Computed values

compound & case & functional & remark & result \\
\hline
single arsenic atom substituted into the molybdenum lattice 3.0 Å beneath the (100) face & - & BEEF-vdW on rescaled rev-vdW-DF2 geometries & the same calculation in rev-vdW-DF2 missed its lab check on pure metals & energy change on replacing one molybdenum atom with arsenic drawn from gaseous AsH3 less 3/2 H2, the removed atom going to solid molybdenum -0.43 eV; segregation energy relative to the equivalent site 4.6 Å below the surface (negative if this site is favored) -0.51 eV \\
Al/Ir-terminated IrAl(110) with one outermost Al atom replaced by N & N shifts off the site during geometry optimization & RPBE on rescaled rev-vdW-DF2 geometries & the same calculation in rev-vdW-DF2 missed its lab check on pure metals; metastable, as the impurity lies lower away from the site & energy change on replacing one aluminum atom with nitrogen drawn from gaseous NH3 less 3/2 H2, the removed atom going to solid aluminum 4.72 eV; segregation energy relative to the equivalent site 4.4 Å below the surface (negative if this site is favored) -1.61 eV \\
In in place of one Ru atom in the top plane of the Ru(0001) surface & - & BEEF-vdW on rescaled rev-vdW-DF2 geometries & the same calculation in rev-vdW-DF2 missed its lab check on pure metals & energy change on replacing one ruthenium atom with indium drawn from gaseous InH3 less 3/2 H2, the removed atom going to solid ruthenium -3.33 eV; segregation energy relative to the equivalent site 4.2 Å below the surface (negative if this site is favored) -2.34 eV \\
boron incorporated at one aluminum lattice site in the surface plane of Al-terminated gamma-phase TiAl(110) & planes indexed using the cell with four atoms & BEEF-vdW on rescaled rev-vdW-DF2 geometries & the same calculation in rev-vdW-DF2 missed its lab check on pure metals & energy change on replacing one aluminum atom with boron drawn from gaseous BH3 less 3/2 H2, the removed atom going to solid aluminum 0.14 eV; segregation energy relative to the equivalent site 5.5 Å below the surface (negative if this site is favored) -0.64 eV \\
W on Nb's site in amorphous NbN & mean over sites & RPBE on r2SCAN geometries & not checked against measurements; a learned potential made the glass & substitutional formation energy referenced to bulk W and bulk Nb 1.65 eV \\
O_Ru in RuSi(110) (CsCl type, Ru/Si termination, depth 0.2 Å) & O shifts off the site during geometry optimization & rev-vdW-DF2 & this method missed its lab check on pure metals & O-for-Ru substitutional energy with μ(O) = E(H2O, gas) − E(H2, gas) and μ(Ru) = E(solid Ru) per atom 0.84 eV; segregation energy relative to the equivalent site 4.2 Å below the surface (negative if this site is favored) -2.64 eV \\
Cl substituting for one Ta atom at a depth of 0.8 Å in Si-terminated TaSi2(10-12) & Cl shifts off the site during geometry optimization & BEEF-vdW on rescaled rev-vdW-DF2 geometries & the same calculation in rev-vdW-DF2 missed its lab check on pure metals; metastable, as the impurity lies over 1 eV lower away from the site & substitution energy ΔE_sub (Cl source: HCl gas minus 0.5 H2, Ta sink: solid Ta) 1.96 eV; segregation energy relative to the equivalent site 4.2 Å below the surface (negative if this site is favored) -3.96 eV \\
substitutional Si atom in the top layer of Cu(111) & - & BEEF-vdW on rescaled rev-vdW-DF2 geometries & the same calculation in rev-vdW-DF2 missed its lab check on pure metals & substitution energy E_sub (Si on the Cu site, elemental solid reference states) -0.36 eV; segregation energy relative to the equivalent site 4.1 Å below the surface (negative if this site is favored) -0.17 eV \\
Si-terminated PtSi(011) with one Si atom in the surface plane replaced by C & lattice constants ordered b < a < c & BEEF-vdW on rescaled rev-vdW-DF2 geometries & the same calculation in rev-vdW-DF2 missed its lab check on pure metals; metastable, as the impurity lies lower away from the site & substitutional defect formation energy (μ_C from gaseous CH4 minus 2 H2, μ_Si from bulk solid Si) 4.66 eV; segregation energy relative to the equivalent site 5.1 Å below the surface (negative if this site is favored) -0.02 eV \\
N in place of one Ir atom 0.7 Å below the stepped Ir(211) surface & N relaxes off the site & rev-vdW-DF2 & this method missed its lab check on pure metals; metastable, as the impurity lies over 1 eV lower away from the site & energy change on replacing one iridium atom with nitrogen drawn from gaseous NH3 less 3/2 H2, the removed atom going to solid iridium 2.50 eV; segregation energy relative to the equivalent site 4.6 Å below the surface (negative if this site is favored) -2.02 eV \\
Al on Ti's site in amorphous TiB2 & mean over sites & PBEsol on r2SCAN geometries & not checked against measurements; a learned potential made the glass & substitutional formation energy referenced to bulk Al and bulk Ti 1.96 eV \\
single Cu-for-Co substitution 1.9 Å under the mixed Co–Si termination of CoSi2(110) & - & r2SCAN+rVV10 on rescaled rev-vdW-DF2 geometries & the same calculation in rev-vdW-DF2 missed its lab check on pure metals & substitution energy of Cu for Co relative to solid Cu and ferromagnetic bulk Co 1.14 eV; segregation energy relative to the equivalent site 3.8 Å below the surface (negative if this site is favored) -0.10 eV \\
substitutional Ti at a top-layer Si site of the Si-terminated C54-TiSi2(111) surface & shortest axis a, longest axis c, titanium relaxes out of the lattice site & rev-vdW-DF2 & this method missed its lab check on pure metals; the clean surface is partly reconstructed & substitution energy E_sub (Ti on the Si site, elemental solid reference states) 0.89 eV; segregation energy relative to the equivalent site 4.4 Å below the surface (negative if this site is favored) 0.10 eV \\
In substituting for one Ir atom at a depth of 3.5 Å in Si-terminated IrSi(011) & lattice constants ordered b < a < c & BEEF-vdW on rescaled rev-vdW-DF2 geometries & the same calculation in rev-vdW-DF2 missed its lab check on pure metals; a whole plane shifted sideways, so it may depend on the slab's size & energy change on replacing one iridium atom with indium drawn from gaseous InH3 less 3/2 H2, the removed atom going to solid iridium -0.02 eV \\
single Cu-for-Ni substitution 5.0 Å under the mixed Ni–Si termination of NiSi(010) & lattice constants ordered b < a < c & BEEF-vdW on rescaled rev-vdW-DF2 geometries & the same calculation in rev-vdW-DF2 missed its lab check on pure metals & substitution energy of Cu for Ni relative to solid Cu and ferromagnetic bulk Ni 1.29 eV \\
Al substituting for one Nb atom at a depth of 1.2 Å in Si-terminated NbSi2(10-12) & - & r2SCAN+rVV10 on rescaled rev-vdW-DF2 geometries & the same calculation in rev-vdW-DF2 missed its lab check on pure metals & substitution energy E_sub (Al on the Nb site, elemental solid reference states) 1.71 eV; segregation energy relative to the equivalent site 4.1 Å below the surface (negative if this site is favored) -1.59 eV \\